Calculated properties

Ti-doped Zn₂SnO₄ (P₄₁₂₂), 6.25% Ti_Zn, 1.5×10²¹ cm⁻³, periodic neutral impurity centers of point group 2, first coordination shell of 6 O, pristine r2SCAN lattice vectors, non-SOC calculation
functional: LAK on r2SCAN geometries
remark: not checked against measurements
shift of the lowest majority-spin VBM-derived level upon doping: -0.412 eV
spectral weight w of the lowest-lying sublevel of the majority-spin valence-band edge: 11 %
ΔE_VBM (doped − undoped, 2nd-lowest sublevel, maj. spin): -0.081 eV
majority-spin spectral weight of the second-lowest VBM sublevel: 44 %
dopant-induced energy shift of the third-lowest component of the split VBM, majority-spin channel: 0.018 eV
percentage spectral weight of the third-lowest split VBM level, majority-spin channel: 30 %

alpha-quartz GeO2 (P3121), Al on Ge's site next to a vacancy of O, in its lowest form at each charge
functional: HSE06
remark: the pair may not be bound; not checked against measurements
hydrostatic strain-induced shift in formation energy for charge state q = -1 at ΔV/V = -1.5%, with E_F at the valence band maximum: -5 meV
hydrostatic strain-induced shift in formation energy for charge state q = -1 at ΔV/V = +1.5%, with E_F at the valence band maximum: 2 meV
strain-induced shift in formation energy under -2% in-plane biaxial strain on (001), q = -1, E_F = E_VBM: 3 meV
strain-induced shift in formation energy under +2% in-plane biaxial strain on (001), q = -1, E_F = E_VBM: -39 meV
change in defect formation energy at -1% strain under uniaxial stress along [100] for charge state -1, most favorable orientation, Fermi level at the VBM: -5 meV
change in defect formation energy at +1% strain under uniaxial stress along [100] for charge state -1, most favorable orientation, Fermi level at the VBM: -19 meV

Sb-substituted 2H-WSe₂ (P63/mmc, 2.08% of Se replaced, N_Sb = 6.7×10²⁰ cm⁻³), bulk layered compound, periodic impurities in the neutral charge state, lattice vectors from r2SCAN+rVV10 before doping, SOC off
functional: HSE06 on r2SCAN+rVV10 geometries
remark: this method missed its lab check; the sampled k-points may miss some valleys
hole optical mass in the jellium-doped pure host at equal carrier density: 0.757 mₑ
unscreened intraband plasma energy ħω_p of the undoped host cell charged with an equal number of holes in jellium: 1.11 eV

clean GaAs(110), N atom (bonded to 2 C and Si) of intact adsorbed SiMe2(NMe2)2, adsorbate coverage of 0.74 per nm²
functional: HSE06 ΔSCF on r2SCAN+rVV10 geometries
remark: not checked against measurements
N 1s BE shift referenced to N attached to 2 C and one Si in BDMADMS vapor: 0.15 eV

hydroxylated α-cristobalite SiO₂(101) (single silanols, 4.9 OH/nm²), adsorbed product of the step O-H* + Sb(NMe2)3 → O-Sb(NMe2)2* + HNMe2, adsorbate coverage of 0.61 per nm²
functional: r2SCAN on r2SCAN+rVV10 geometries
remark: the product may have lower forms
adsorbate-induced vacuum level shift relative to the adsorbate-free surface: -0.64 eV

Zn at the coincidence interface of Ru(0001) with two sheets of graphene, most stable site, one solute atom per 0.82 nm², matched at 13:16 surface cells, rotated by 13.9°, graphene strained by -1% and -1%
functional: r2SCAN+rVV10
remark: an idealized interface, with no sites tried inside the graphene
smallest Zn-Ru spacing around the Zn solute: 2.62 Å
smallest Zn-C spacing around the Zn solute: 2.98 Å
net atomic charge of the Zn solute (Bader): 0.31 e
Voronoi atomic volume of segregated Zn: 14.9 Å³

amorphous In-Zn oxide (In:Zn = 1:3), Zn atom (neighbours O at 1.84, 1.84 and 1.89 Å; nearest metal Zn at 2.90 Å; 2.14 Å from the defect) at an O vacancy (charge +2; the missing O was bonded to 2 In and 2 Zn; nearest metals Zn at 2.1 Å, Zn at 2.5 Å, In at 2.5 Å, Zn at 2.9 Å and In at 2.9 Å)
functional: HSE06 on r2SCAN geometries
remark: such values missed their lab check; a learned potential made the glass; includes a lasting rearrangement of the glass
⁶⁷Zn quadrupolar coupling constant C_Q: 62.2 MHz
quadrupolar asymmetry parameter η_Q: 0.18

NH₃ oxidative addition at the (acac)Cu fragment to form (acac)CuH(NH₂) in the gas phase, acac: acetylacetonate
functional: ωB97X-D3(BJ)
Cu partial charge in the first reactant (Hirshfeld scheme): 0.41 e
N–H bond length (reacting bond, second reactant): 1.01 Å
Mayer bond order of the second reactant's reacting nitrogen–hydrogen bond: 1.00
N Hirshfeld charge (reactant 2): -0.33 e

the transition state of the gas-phase protolysis Pt(MeCp)(CH3)3 + CH3SH → Pt(CH3S)(MeCp)(CH3)2 + CH4, singlet path
functional: ωB97X-D3(BJ)
length of the developing hydrogen–carbon bond: 1.48 Å
Mayer bond order of the developing hydrogen–carbon bond: 0.34

the gas-phase dissociative electron attachment e⁻ + CrCp(CO)2(NO) → CrCp(CO)2⁻ + NO
functional: B2GP-PLYP-D3(BJ)//ωB97X-D3(BJ)
remark: not checked against measurements; the double hybrid and the other functionals disagree; a ground state's spin is unsure
thermochemical threshold E_th(0 K): 3.60 eV

CuAu-I ordered InGaAs2 (P-4m2), C on As's site next to interstitial H, In and Ga in alternate (001) planes (the real alloy is mostly random), charge 0, Cs symmetry, local vibrational mode: the 3rd highest of 6, a bend or wag of H across its bond to C
functional: HSE06 at r2SCAN's lattice
remark: the structure may be metastable in r2SCAN
harmonic frequency calculated in the 64-atom host supercell with one k-point: 777 1/cm

wurtzite AlN (P63mc), Hf on Al's site next to O on N's site, charge 0, atom: Hf with 4 N at 2.03 to 2.93 Å and 1 O at 2.11 Å, part of the defect
functional: r2SCAN ΔSCF
remark: such values missed their lab check, which had only other elements; the frozen core may make Hf's shifts 10 to 20% too large
Hf 4f core-level binding energy shift relative to substitutional Hf on the Al site in charge state +1: -1.32 eV
Hf 4f initial-state CLS vs. Hf_Al (q = +1): -0.92 eV
final-state contribution to the Hf 4f core-level shift relative to Hf on the Al site in charge state +1: -0.40 eV

wurtzite ZnS doped with 4.17% Ca on the cation sites, zero stress, single Zn₄₆Ca₂S₄₈ SQS, homogeneous polarization switching via the nonpolar h-BN-like phase
functional: r²SCAN
remark: not checked against measurements
energy barrier to polarisation reversal, ΔE_b: 316.5 meV per formula unit
energy difference between the reversed and initial states at fixed dopant positions: 0.0 meV per formula unit
half the switched polarization along c: 62.3 μC/cm²

(111) face of TiN with a full O adlayer, one-third H-capped, occupying the positions of the missing next N layer, Hf atom (in C12H35HfN4; bonded to 4 N, and to O of the surface) of reacted Hf(NEtMe)4 (turned into C12H35HfN4 (with H3 from the slab, on O)), adsorbate coverage of 0.62 per nm²
functional: r2SCAN+rVV10
remark: an idealized termination; other products may be lower
smallest bond length d(Hf–N): 2.08 Å
Hf-N bond length (max): 2.25 Å
Hf(adsorbate)-O(surface) bond distance: 2.05 Å
height relative to the topmost heavy atom of the surface before adsorption: 2.3 Å

diamond cubic Si (Fd-3m), Bi on Si's site next to interstitial Si, charge 0, spin 1/2, about Cs symmetry
functional: DD-PBE0 on HSE06 geometries
net spin magnetization summed over all Bi sites: 0.35 electrons
net spin magnetization summed over all Si sites: 0.65 electrons

Sn-doped Σ3 (111)[11̄0] symmetric tilt grain boundary of fcc Rh, solute coverage of one atom per 0.75 nm²
functional: r²SCAN
remark: this method missed its lab check
segregation energy at the most stable site, relative to a substitutional site in bulk Rh (negative = favorable segregation): -0.04 eV

a-InGaZnO₄ terminated by OH at an areal density of 6.9 nm⁻², band of the symmetric Sn-C stretch of CH3 bonded to Sn (one mode per cell) at the reacting site before the step O-SnMe3* + H2O → O-SnMe2(OH)* + CH4 (earlier: SnMe4 binds at O-H and loses Me as CH4), 1.2 nm² surface cell
functional: rev-vdW-DF2
remark: one small patch, and a learned potential made the glass
average bond length for the stretching mode: 2.156 Å

ordered Hf₀.₅Zr₀.₅O₂ (#7), La dopant on a Zr site (LaZr), overall spin moment 1 μB when the defect charge is 0, 0 μB when it is -1
functional: DD-r2SCAN + one-dimensional multiphonon theory with HSE06 coupling
remark: the same atoms are lower as another defect; the host also self-traps holes; from an extrapolated curve; near or past the s-wave limit, so it only shows fast capture; such values missed their lab check badly, and real capture can be far faster
σ_p (direct multiphonon, 300 K, q = -1): 2.2e-13 cm²

H-terminated Ge(100)-(2×1), one H per dimer atom, after substituting Br for 3.1 H per nm², removal of one surface atom as GeBr(g), 1.28 nm² supercell
functional: RPBE//r2SCAN+rVV10
remark: not checked against measurements; an upper bound
lowest removal energy found among the sites, with any ligands supplied by the surface: 3.68 eV

amorphous multicomponent oxide with In, Ga and Zn cations in a mole ratio of 4:1:1, O atom (bonded to 1 In, 1 Ga and 1 Zn; to 1 In, 1 Ga and 2 Zn without the defect; 3.29 Å from the defect) at an O vacancy holding one H (charge +1; as H on metal; the missing O was bonded to 3 In; nearest metals In at 2.1 Å, In at 2.3 Å, In at 2.5 Å, In at 3.1 Å and In at 3.2 Å)
functional: r²SCAN
remark: such values missed their lab check; a learned potential made the glass
oxygen-17 quadrupolar coupling C_Q: -3.00 MHz
quadrupolar asymmetry parameter η_Q: 0.71

m-HfO₂(001) between two Ti₃AlC(001) contacts, Hf atom (bonded to 5 O at 1.97 to 2.30 Å and 1 B at 2.58 Å; bonded to the added B; 2.6 Å into the monoclinic HfO2(001) from the electrode's outer plane) at interstitial B (0.6 Å outside the electrode's outer plane) in a stack
functional: PBEsol ΔSCF on r2SCAN geometries
remark: atoms' shifts narrowly missed their lab check; one small model of the interface; the stack's own moments are left out; without the defect, a final state screened by an electron from the metal, up to 1 eV under the poorly screened one; a final state screened by an electron from the metal, up to 1 eV under the poorly screened one; the frozen core made Hf's shifts 21% too large in test molecules
Hf 4f core-level shift relative to the same atom in the defect-free structure: 0.08 eV
contribution of initial-state effects to the hafnium 4f XPS shift compared with the same atom without the defect: -0.07 eV
final-state contribution to the Hf 4f core-level shift relative to the same atom without the defect: 0.15 eV

amorphous Ga-Zn oxide (Ga:Zn = 1:1), O atom (bonded to 1 Ga and 2 Zn; 3.29 Å from the defect) at interstitial H (charge -1; as a hydroxyl; nearest metals Ga at 2.4 Å, Ga at 2.6 Å, Zn at 2.7 Å, Ga at 2.8 Å and Ga at 2.8 Å)
functional: LAK on r2SCAN geometries
remark: such values missed their lab check; a learned potential made the glass; metals trap two of the electrons
oxygen-17 quadrupolar coupling C_Q: 5.96 MHz

a free-standing (001) film of 6 cation layers cut from θ (C2/m) Al2O3, indexed on a 11.8 × 2.9 × 5.6 Å cell, at -2% biaxial strain, bare
functional: HSE06 on r2SCAN+rVV10 geometries
remark: this method missed its lab check; the k-mesh can miss a band edge
ionisation potential from the bulk valence band maximum averaged over the two faces: 11.17 eV

monolayer α-In₂Se₃-type In₂Se₂Te whose planes run Se, In, Te, In, Se from the bottom, polar starting point (bottom metal in tetrahedra, top metal in octahedra), relaxed
functional: r2SCAN+rVV10
remark: not checked against measurements; another form is lower than the polar one
geometric thickness (between the outermost planes of atomic centers): 7.08 Å
height of the central anion above the average metal height: 0.417 Å
out-of-plane 2D polarisation (positive upwards): -10.20 pC/m
vacuum-to-vacuum electrostatic potential step (top minus bottom): -1.152 V

amorphous multicomponent oxide with In, Ga and Zn cations in a mole ratio of 2:3:1, 102 O atoms, pristine structure from quench run 4
functional: r²SCAN
remark: such values missed their lab check; a learned potential made the glass
absolute oxygen-17 quadrupolar coupling C_Q averaged over all oxygen atoms: 4.36 MHz
magnitude of the ¹⁷O quadrupole coupling constant C_Q averaged over the 72 atoms with 3 metal nearest neighbors: 4.97 MHz
magnitude of the ¹⁷O quadrupole coupling constant C_Q averaged over the 29 atoms with 4 metal nearest neighbors: 2.81 MHz

non-crystalline Ga-Zn oxide of metal composition Ga:Zn = 5:1, O atom (bonded to 3 Ga; 3.68 Å from the defect) at an O vacancy holding two H (charge +2; as one H on metal and a hydroxyl; the missing O was bonded to 3 Ga; nearest metals Ga at 1.8 Å, Ga at 1.8 Å, Ga at 2.5 Å, Ga at 3.3 Å and Ga at 3.4 Å)
functional: LAK on r2SCAN geometries
remark: such values missed their lab check; a learned potential made the glass
oxygen-17 quadrupolar coupling C_Q: 4.87 MHz

Mo3Si (Pm-3n), Cu on Si's site, rich limits set by the pure elements or spontaneous vacancies, ignoring other compounds
functional: r²SCAN
remark: not checked against measurements
solution energy of Cu under Mo-rich conditions, relative to bulk Cu: 0.17 eV
solution energy of Cu under Si-rich conditions, relative to bulk Cu: 1.50 eV

interface-adjacent O vacancy for o-HfO₂(100) on a-SiO₂, 0.6 Å deep in the a-SiO₂ layer measured from interface 1, bonded to 1 Hf and 1 Si
functional: r²SCAN
remark: one site in one model; the carrier is trapped on other atoms nearby; not converged with the cell's size; the same calculation in HSE06 missed its lab check
thermodynamic transition level (0/-2) with respect to the valence band maximum of orthorhombic HfO₂: 4.58 eV

bixbyite In2O3 (Ia-3), Ir on In's site, charge +2, spin 1, on the In site with 6 O at a mean 2.18 Å, about Ci symmetry, nucleus: In with 6 O at 2.12 to 2.28 Å, 3.37 Å from the atom with the most spin, mean of 2 alike
functional: HSE06
remark: the isotropic part lacks core polarization
A_iso(¹¹⁵In): -9.90 MHz
anisotropic ¹¹⁵In hyperfine interaction constant b (A∥ = a + 2b): 0.35 MHz

hexagonal BN, C-Si pair (CN–SiB), at the measured lattice, charge +1, spin 1/2, about Cs symmetry, nucleus: Si with 3 N at 1.67 to 1.94 Å and 1 C at 1.74 Å, part of the defect, 1.74 Å from the atom with the most spin
functional: PBEsol on HSE06 geometries
remark: the isotropic part lacks core polarization
²⁹Si isotropic hf coupling (A_xx + A_yy + A_zz)/3: 29.6 MHz
axial spin-dipolar term b of the ²⁹Si A-tensor (A∥ = a_iso + 2b): -3.83 MHz

H_1 on bare monoclinic ZrO₂(1̄11)
functional: HSE06//r2SCAN+rVV10
remark: the same calculation in r2SCAN+rVV10 missed its lab check on barriers; it may desorb before it hops
lowest-barrier direction's hop activation energy: 1.786 eV

Co-substituted ZnO in the rocksalt structure (Co cation-site fraction 8.33%), σ = 0, single SQS configuration, Zn₄₄Co₄O₄₈
functional: r2SCAN+rVV10
remark: not checked against measurements
unit-cell dimension a: 4.252 Å